| compound | space group | method | surface energy [J/m^2] |
|---|---|---|---|
| Sc4AlN3(001) surface | Cmcm | r2SCAN | 1.32 |
| orthorhombic NaTaO3(001) surface | Pnma | r2SCAN | 1.16 |
| Ge2TaNb3Te8(001) surface | P1 | r²SCAN+rVV10 | 0.17 |
| VMnCo3Si(11-20) surface | R3m | r2SCAN | 2.26 |